Calculated properties

According to PBEsol (partly with r²SCAN force constants) + T-matrix and Boltzmann transport, Zr on C's site in 3C-SiC (F-43m) (charge +2, Zr relaxed off the site, like an interstitial beside a vacancy, no free-carrier scattering, 1e20 defects/cm³) (remark: the same calculation in r2SCAN missed its lab check on dopants that give free carriers; the defect's scattering is probably a little low; from a small supercell, whose images affect the defect strongly) has an average phonon-defect scattering rate at 2 THz due to force-constant changes only of 0.71 ns⁻¹, an average phonon-defect scattering rate at 3 THz due to force-constant changes only of 4.7 ns⁻¹, an average phonon-defect scattering rate at 4 THz due to force-constant changes only of 28 ns⁻¹, an average phonon-defect scattering rate at 6 THz due to force-constant changes only of 200 ns⁻¹, an average phonon-defect scattering rate at 8 THz due to force-constant changes only of 210 ns⁻¹ and an average phonon-defect scattering rate at 12 THz due to force-constant changes only of 210 ns⁻¹.